Computed values

When Cl on O's site next to Nb on Zr's site in monoclinic ZrO2 in P21/c (charge +1, spin 1/2, on the O site with 3 Zr at a mean 2.09 Å, about C1 symmetry, nucleus: Zr with 7 O at 2.04 to 2.26 Å, 3.35 Å from the atom with the most spin) is calculated with r²SCAN on HSE06 geometries (remark: not checked against measurements), the e²qQ/h (⁹¹Zr) is -28.3 MHz.